{"formula": "IrNi₃", "sg": "No. 123", "case": "(110) facet, t_film = 5.5 Å", "xc": "r2SCAN+rVV10", "remark": "doubtful: it includes the strain energy of another functional's geometry", "surface energy [J m-2]": 2.94}
{"formula": "GeNiZr", "sg": "No. 62", "case": "(100) facet, t_film = 9.8 Å", "xc": "HSE", "remark": "doubtful: it includes the strain energy of another functional's geometry", "surface energy [J m-2]": 2.40}
{"formula": "Au₂La₈Pt", "sg": "No. 12", "case": "(110) facet, t_film = 10.0 Å", "xc": "r²SCAN", "surface energy [J m-2]": 0.85}
{"formula": "YScCu", "sg": "I4mm", "case": "(110) surface, 9.4 Å film", "xc": "HSE", "remark": "doubtful: it includes the strain energy of another functional's geometry", "surface energy [J m-2]": 1.08}
{"formula": "AuCaInMg", "sg": "No. 12", "case": "(110) facet, t_film = 12.4 Å", "xc": "PBEsol+D3(BJ)", "remark": "doubtful: it includes the strain energy of another functional's geometry", "surface energy [J m-2]": 1.34}
{"formula": "Cd₂ORb₂Se₂", "sg": "No. 12", "case": "(010) facet, t_film = 6.4 Å", "xc": "r²SCAN", "surface energy [J m-2]": 0.45}
{"formula": "HfMg₃Pd₄", "sg": "No. 123", "case": "(110) facet, t_film = 11.5 Å", "xc": "r²SCAN", "surface energy [J m-2]": 1.30}
{"formula": "AlCaGa₃", "sg": "No. 107", "case": "(100) facet, t_film = 10.8 Å", "xc": "r²SCAN", "surface energy [J m-2]": 0.75}
{"formula": "Fe₂NiPt₃", "sg": "No. 123", "case": "(110) facet, t_film = 3.8 Å", "xc": "GGA-PBEsol", "surface energy [J m-2]": 2.47}
{"formula": "Rh₈Sb₂Zr", "sg": "No. 71", "case": "(001) facet, t_film = 12.1 Å", "xc": "GGA-PBEsol", "surface energy [J m-2]": 1.97}
{"formula": "ScFeSi", "sg": "P4/nmm", "case": "(100) surface, 9.7 Å film", "xc": "GGA-PBEsol", "surface energy [J m-2]": 2.23}
{"formula": "CrPd₄", "sg": "No. 87", "case": "(001) facet, t_film = 3.9 Å", "xc": "MACE-MPA-0 (machine-learned potential)", "remark": "not the ground state", "surface energy [J m-2]": 1.49}
{"formula": "Mg₂NiO₃", "sg": "No. 164", "case": "(11-20) facet, t_film = 8.9 Å", "xc": "MS-PBEl", "remark": "doubtful: it includes the strain energy of another functional's geometry", "surface energy [J m-2]": 2.08}
{"formula": "AcAsOZn", "sg": "No. 129", "case": "(100) facet, t_film = 6.2 Å", "xc": "MACE-MPA-0 (machine-learned potential)", "surface energy [J m-2]": 0.81}
{"formula": "FeLiO₃", "sg": "No. 52", "case": "(100) facet, t_film = 9.5 Å", "xc": "GGA-PBEsol", "remark": "not the ground state", "surface energy [J m-2]": 0.95}
{"formula": "BaMg₃", "sg": "No. 225", "case": "(110) facet, t_film = 5.5 Å", "xc": "r2SCAN+SOC", "remark": "doubtful: it includes the strain energy of another functional's geometry", "surface energy [J m-2]": 0.44}
{"formula": "MgPb₄S₄Se", "sg": "No. 12", "case": "(010) facet, t_film = 8.2 Å", "xc": "r²SCAN", "surface energy [J m-2]": 0.30}
{"formula": "Fe4CoPt3", "sg": "I4/mmm", "case": "(100) surface, 7.5 Å film", "xc": "HISS", "remark": "doubtful: it includes the strain energy of another functional's geometry", "surface energy [J m-2]": 1.72}
{"formula": "ordered Zr₀.₅Ti₀.₅O₂", "sg": "No. 4", "case": "(001) facet, t_film = 5.1 Å", "xc": "PET-OMat-S (machine-learned potential)", "surface energy [J m-2]": 1.96}
{"formula": "TeZn", "sg": "No. 136", "case": "(100) facet, t_film = 11.1 Å", "xc": "r²SCAN", "surface energy [J m-2]": 0.19, "experiment": "TeZn (F-43m): surface energy = 0.56 J/m² ((110) face, fracture energy, fracture experiments)"}
{"formula": "Li3NbO4", "sg": "I4/mmm", "case": "(100) surface, 10.2 Å film", "xc": "rev-vdW-DF2", "remark": "doubtful: it includes the strain energy of another functional's geometry", "surface energy [J m-2]": 0.68}
{"formula": "MgRh₅Ti₄", "sg": "No. 123", "case": "(110) facet, t_film = 8.8 Å", "xc": "optPBE-vdW", "remark": "doubtful: it includes the strain energy of another functional's geometry", "surface energy [J m-2]": 1.66}
{"formula": "TaWN2", "sg": "Cmc21", "case": "(110) surface, 4.1 Å film", "xc": "HSE", "remark": "doubtful: it includes the strain energy of another functional's geometry", "surface energy [J m-2]": 2.68}
{"formula": "Au₃Pt", "sg": "No. 187", "case": "(11-20) facet, t_film = 7.0 Å", "xc": "LDA", "remark": "doubtful: it includes the strain energy of another functional's geometry", "surface energy [J m-2]": 1.92}
{"formula": "TaW₅", "sg": "No. 12", "case": "(100) facet, t_film = 9.5 Å", "xc": "EAM (force field)", "surface energy [J m-2]": 2.94}
{"formula": "MgN₂Zr", "sg": "No. 141", "case": "(110) facet, t_film = 4.7 Å", "xc": "r2SCAN+rVV10", "surface energy [J m-2]": 3.28}
{"formula": "Ir₄Rh", "sg": "No. 87", "case": "(110) facet, t_film = 4.3 Å", "xc": "HSE", "remark": "doubtful: it includes the strain energy of another functional's geometry", "surface energy [J m-2]": 3.60}
{"formula": "Pt5Cu", "sg": "P4/mmm", "case": "(110) surface, 7.8 Å film", "xc": "r2SCAN+SOC", "remark": "doubtful: it includes the strain energy of another functional's geometry", "surface energy [J m-2]": 2.03}
{"formula": "As₂LaMgNi₂", "sg": "No. 164", "case": "(10-10) facet, t_film = 10.7 Å", "xc": "WC", "remark": "doubtful: it includes the strain energy of another functional's geometry", "surface energy [J m-2]": 1.49}
{"formula": "Ca4BiTe2Br", "sg": "I4/mmm", "case": "(100) surface, 6.3 Å film", "xc": "GGA-PBEsol", "surface energy [J m-2]": 0.34}
{"formula": "GaAl4P4As", "sg": "Cm", "case": "(010) surface, 5.8 Å film", "xc": "r²SCAN", "surface energy [J m-2]": 1.04}
{"formula": "Ga5AlN3Sb3", "sg": "Cm", "case": "(010) surface, 16.7 Å film", "xc": "r²SCAN", "surface energy [J m-2]": 0.28}